First-principles data

Mg5InAl2 (space group I4/mcm) by r2SCAN => density of states at the Fermi level 0.37 per eV per atom